First-principles data

orthorhombic titanium disilicide (TiSi2) in Cmcm, Ti-rich by 0.2 at.% by r2SCAN + transition-state theory with r2SCAN vibrations (remark: this method missed its lab check on diffusion in compounds; leaves out a mechanism that could be faster; a lower path may exist) => Arrhenius activation energy of the c-axis mass-transport diffusion coefficient of Ti (not the tracer coefficient) at 300 °C 5.06 eV, base-10 logarithm of the net-transport diffusion coefficient of titanium along [001], as distinct from its tracer value, in cm²/s at 100 °C -65.4, base-10 logarithm of the net-transport diffusion coefficient of titanium along [001], as distinct from its tracer value, in cm²/s at 300 °C -41.7, base-10 logarithm of the net-transport diffusion coefficient of titanium along [001], as distinct from its tracer value, in cm²/s at 400 °C -35.1, Arrhenius pre-exponential term for net Ti transport diffusivity along [001], not tracer diffusivity 600 cm²/s, activation volume ΔV* of the net-transport diffusion coefficient of Ti along c (not the tracer coefficient) 1.96 atomic volumes
gaseous MoMeF3, name: trifluoro(methyl)molybdenum by CCSD(T)//ωB97X-D3(BJ) (remark: not checked against measurements) => ionization energy without geometry relaxation 9.16 eV, adiabatic ionization potential 8.81 eV, vertical EA 0.25 eV, AEA 1.38 eV, E(neutral) − E(anion) at the anion's equilibrium geometry 2.39 eV
clean (0001) surface of ruthenium, HfCl4 adsorbed on a full inhibitor layer of diethyl disulfide (bound by Et2S2 → 2 C2H5S*; 2.5 per nm²), in-plane cell area 1.57 nm², pressure of the gas 10 Pa by transition-state theory on optB88-vdW//r2SCAN+rVV10 (remark: not checked against measurements; it binds more strongly between the inhibitors; rates may be too high at low temperature; the inhibitors move aside, over an unknown barrier; with estimated vibrations) => log10 of the equilibrium fractional coverage by the intact molecule at 250 °C, ignoring reactions -8.0
bare W(110), reaction Zr(NMe2)4 → C8H23N4Zr* + H* (by C-H scission; Zr(NMe2)4 = tetrakis(dimethylamido)zirconium), 1.13 nm² cell, gas at 10 Pa by transition-state theory on optB88-vdW//r2SCAN+rVV10 (remark: r2SCAN+rVV10 missed its lab check on sticking probabilities) => k_B T² d ln k/dT for the reaction from the adsorbed state at 250 °C 0.32 eV, log10 of the rate constant from the adsorbed state in s⁻¹ at 250 °C 10.1, log10 of the reverse rate constant in s⁻¹ at 250 °C 2.3, log10 of the reaction probability per surface collision at 250 °C 0.0
gaseous Ir(PH3), name: (phosphine)iridium by r2SCAN-D4//ωB97X-D3(BJ) (remark: not checked against measurements; a ground state's spin is unsure) => AEA 0.79 eV, E(neutral) − E(anion) at the anion's equilibrium geometry 0.85 eV
wurtzite-phase Al0.67Sc0.33N(0001) layer between two platinum (111) contacts held at the same potential, 8 cation planes thick, ordered alloy with zigzag chains of the rarer cation, fcc Pt strained to fit the film, abrupt single-domain model, with 1/3 H added for each outermost cation at its top interface by r2SCAN+rVV10 (remark: not checked against measurements) => ferroelectric modulation of the two-interface mean electron barrier (P↑ minus P↓) -0.08 eV, energy difference between the two polarisation directions (upward minus downward) 0.21 J/m^2, voltage on the top electrode that equalizes the depths of the two ferroelectric wells, to first order -0.10 V
breakup of free RhO(OH)2⁺ into the OH⁺ fragment ion and its neutral partner RhO(OH) by ωB97M-V//ωB97X-D3(BJ) (remark: not checked against measurements; a ground state's spin is unsure) => dissociation energy at 0 K 5.67 eV
cleavage by aqueous HF of the Ta–N bond in a TaO(OH)2-NHTaO(OH)2 cluster modeling the oxidized surface of tantalum nitride, pathway with the entering group first bound to the metal, at 1 M etchant with 3 more explicit waters by ωB97M-V/SMD//B3LYP-D4 (remark: this method missed its lab check; B3LYP-D4 and ωB97M-V disagree, so the saddle may be misplaced; a lower path may exist; the metal has fewer neighbors than in many solids, so may react far more easily than its film; the metal may hold too few waters; ωB97M-V's barriers on metals are below measured ones; forms with a further bridge, which can be much lower, were left out) => Gibbs energy of activation at 25 °C taken as the largest increase from the reactants or any preceding minimum 146.5 kJ/mol, log10 of the pseudo-first-order Eyring rate constant per bond in s⁻¹ at 25 °C and 1 mol/L etchant -12.9